Calculated properties

Within r2SCAN+rVV10, a (0001)-oriented ScHf2Po3Te3 surface (P-31m, No. 162) is found to have a surface energy γ of 0.17 J/m2. a (101)-oriented Hf2PdH2 surface (I4/mmm, No. 139) was studied in r²SCAN, where its surface energy γ equals 1.86 J/m2. a (331)-oriented Zr2MoRh surface (Fm-3m, No. 225) was studied in r2SCAN+rVV10, where its surface energy γ equals 2.62 J/m2. a (001)-oriented AcIr3B2 surface (C2/m, No. 12) was studied in r²SCAN, where its surface energy γ equals 1.35 J/m2. a (01-12)-oriented InZrTe2 surface (R3m, No. 160) was studied in r2SCAN+rVV10, where its surface energy γ equals 0.44 J/m2. a (11-1)-oriented baddeleyite-type NbON surface was studied in r²SCAN, where its surface energy γ equals 1.31 J/m2. The (210) surface of Hg3CdTe4 (P-43m) was studied in GGA-PBE, where its surface energy γ equals 0.13 J/m2. a (001)-oriented BaZr2SeS3 surface (I4/mmm, No. 139) was studied in r2SCAN+rVV10, where its surface energy γ equals 0.42 J/m2. The (11-20) surface of La2Rh3Bi (R-3m) was studied in r2SCAN+rVV10 (remark: perhaps lowered by a distortion), where its surface energy γ equals 0.96 J/m2. Within GGA-PBE, a (100)-oriented L21 LaCu2In surface is found to have a surface energy γ of 0.92 J/m2. Within r²SCAN, the (001) surface of CsPt2Si2 (I4/mmm) (another cut) is found to have a surface energy γ of 0.56 J/m2. Within r2SCAN+rVV10, the (001) surface of CsCu3O2 (P21/m) is found to have a surface energy γ of 0.18 J/m2. The (001) surface of Ba2NiSn3 (Pmmn) (no spin) was studied in GGA-PBE, where its surface energy γ equals 0.23 J/m2. a (211)-oriented LiPaN2 surface (Fm-3m, No. 225) was studied in r2SCAN+rVV10, where its surface energy γ equals 0.98 J/m2. Within r2SCAN+rVV10, a (100)-oriented HgPo surface (Fm-3m, No. 225) is found to have a surface energy γ of 0.37 J/m2. Within GGA-PBE, a (310)-oriented Cs4LiTiO4 surface (I-4, No. 82) is found to have a surface energy γ of 0.04 J/m2. a (01-12)-oriented CuCdI3 surface (P-3m1, No. 164) was studied in optB86b-vdW (remark: perhaps lowered by a distortion), where its surface energy γ equals 0.21 J/m2. Within r²SCAN, a (001)-oriented AcRh2Si2 surface (I4/mmm, No. 139) is found to have a surface energy γ of 1.20 J/m2. Within r²SCAN, the (100) surface of Be4P6N12S (I-43m) is found to have a surface energy γ of 2.72 J/m2. a (001)-oriented Ba3PN surface (Pnma, No. 62) was studied in r2SCAN+rVV10, where its surface energy γ equals 0.52 J/m2. Within r²SCAN, the (010) surface of AcPt2Si2 (C2/m) is found to have a surface energy γ of 1.27 J/m2. Within r2SCAN+rVV10, a (211)-oriented antiperovskite Rb3AuO surface (Pm-3m, No. 221) is found to have a surface energy γ of 0.34 J/m2. Within r2SCAN+rVV10, a (001)-oriented KCaI3 surface (Cmcm, No. 63) is found to have a surface energy γ of 0.27 J/m2. Within r²SCAN, a (0001)-oriented KTh3As4 surface (R-3m, No. 166) is found to have a surface energy γ of 0.49 J/m2.